DFT results

YScPt$_{2}$ (#123)
functional: r2SCAN
heat of formation: -1.28 eV/atom

NaCeON (#166)
functional: r2SCAN
heat of formation: -1.91 eV/atom

TiNiAu (#107)
functional: r2SCAN
heat of formation: -0.47 eV/atom

Zr$_{4}$Mn$_{3}$Ir (#10)
functional: r2SCAN
heat of formation: -0.26 eV/atom

Rb$_{2}$MnSc$_{2}$S$_{6}$ (#12)
functional: r2SCAN
heat of formation: -1.65 eV/atom

Zr$_{5}$Ru$_{6}$Al (#71)
functional: r2SCAN
heat of formation: -0.74 eV/atom

NaSrInI$_{4}$ (#74)
functional: r2SCAN+rVV10
heat of formation: -1.34 eV/atom

K$_{3}$Pd$_{3}$As$_{2}$ (#166)
functional: r2SCAN+rVV10
heat of formation: -0.47 eV/atom